Computed values

DFT-HSE06 gives monoclinic Cu3O4 in No. 14 a band gap by HSE06 of 0.00 eV.
HSEsol gives hexagonal AuPSr in No. 194 a formation energy of -1.0 eV per atom.
DFT-r2SCAN predicts that tetragonal GeHgK2Se4 in No. 121 has a volume of 28 Å³ per atom.
DFT-r2SCAN predicts that trigonal Al2Cu9Li5Si4 in No. 156 has a density of 5.05 g/cm³, an energy above competing phases of 54 meV/atom, a cohesive energy of 3.62 eV/atom and a states at Fermi level of 0.20 per eV per atom.
DFT-r2SCAN predicts that triclinic BaC6CdCu2N6 in No. 1 has a density of 2.77 g/cm³, an energy above competing phases of 322 meV/atom and a cohesive energy of 5.25 eV/atom.
PBE+U predicts that NiMnO(AsO4) in C2/c has a formation energy of -1.6 eV per atom.
DFT-r2SCAN predicts that Ni2Ga2S5 in P-3m1 has a density of 4.14 g/cm³, an energy above competing phases of 3 meV/atom and a cohesive energy of 3.98 eV/atom.
In experiments on Hg2OCl (C2/c), the density is 9.31 g/cm³ (terlinguaite, X-ray). DFT-PBE gives Hg2OCl in C2/c a density of 8.58 g/cm³, an energy above competing phases of 25 meV/atom and a cohesive energy of 1.65 eV/atom.
r²SCAN+U predicts that trigonal Mn2O6W in No. 149 has a volume of 11 Å³ per atom.
an optimally tuned hybrid (PBE-based, with a spin-orbit correction) gives tetragonal AsBaFMg in No. 129 a calculated excess of the least direct gap over the band gap, by the optimally tuned hybrid of 0.00 eV.
DFT-PBE gives orthorhombic Ba2BiInS5 in No. 36 a formation energy of -1.3 eV per atom.
DFT-r2SCAN gives monoclinic Ba2O6PbTe in No. 12 a net magnetic moment of 0.0 μB per atom.
DFT-PBE gives orthorhombic AuLiS in No. 70 a formation energy of -0.7 eV per atom.
r²SCANh gives monoclinic As2KTe in No. 11 a calculated band gap of 1.6 eV.
DFT-r2SCAN gives W6OsGa in Pm-3 a density of 18.24 g/cm³, a cohesive energy of 7.26 eV/atom and a states at Fermi level of 1.03 per eV per atom.
DFT-r2SCAN gives rhombohedral Co3CrLiS5 in No. 166 a largest atomic moment of 2.74 μB, a magnetisation of 0.00 T and a lead of parallel spins over the best other order of -120 meV per magnetic atom.
DFT-PBE predicts that orthorhombic AsFeTa in No. 62 has a volume of 14 Å³ per atom.
DFT-r2SCAN predicts that ScPtC in F-43m has a volume of 14 Å³ per atom.
r²SCAN+rVV10 predicts that tetragonal AuBaFTe in No. 138 has a formation energy of -2.1 eV per atom.
DFT-r2SCAN predicts that the hexagonal CuScSn(0001) surface in No. 186 has a surface energy of 1.6 J/m².
r²SCAN+rVV10 gives monoclinic Eu2S4Si in No. 11 a largest atomic moment of 6.87 μB, a magnetisation of 1.01 T and a lead of parallel spins over the best other order of 2 meV per magnetic atom.
r²SCAN+U predicts that MgFeMo2O8 in C2/m has a largest atomic moment of 3.42 μB, a magnetisation of 0.00 T and a lead of parallel spins over the best other order of -2 meV per magnetic atom.
DFT-HSE06 predicts that KInS2 in R-3m has a calculated band gap of 2.9 eV.
DFT-r2SCAN predicts that trigonal Be2FeH8Sr in No. 164 has a density of 3.12 g/cm³ and a cohesive energy of 2.91 eV/atom.
r²SCAN+D4 predicts that monoclinic H3ISi in No. 14 has a net magnetic moment of 0.0 μB per atom.
DFT-PBE gives Zr3N4 in R-3 a formation energy of -1.3 eV per atom.
r²SCAN+U gives rhombohedral B2MnNiO6 in No. 148 a shear modulus of 110 GPa and a Young's modulus of 274 GPa.
DFT-HSE06 gives monoclinic F7GeLiMn in No. 5 a calculated band gap of 4.9 eV.
r²SCAN+rVV10 predicts that Sr2Y2As3Cl in R-3m has a volume of 27 Å³ per atom.
a learned potential, harmonic, on a structure that the potential relaxed and DFT didn't predicts that tetragonal HgLiSe2Tl in No. 119 (element: Tl) has a lowest optical phonon at Γ (negative if imaginary) by a learned potential of 25 cm⁻¹, a highest phonon at Γ without the LO shift by a learned potential of 312 cm⁻¹, a lowest phonon among the waves that double the cell (negative if imaginary) by a learned potential of 16 cm⁻¹, a most imaginary phonon (negative, or 0 if there is none) by a learned potential of 0 cm⁻¹, a top of the phonon spectrum by a learned potential of 336 cm⁻¹ and a mean phonon frequency by a learned potential of 126 cm⁻¹.
DFT-r2SCAN gives orthorhombic BMnSi in No. 63 a volume of 10 Å³ per atom.
r²SCAN+D4 gives rhombohedral AcLaMo2N6 in No. 146 a strongest infrared line of 305 cm⁻¹, a strength of the strongest infrared line of 12978 km/mol per formula unit, a strength per volume of all the infrared lines of 236.14 km/mol per Å³, a share of the strongest infrared line in the strength of all of 41 % and a highest vibration at Γ, without the longitudinal shift of 945 cm⁻¹.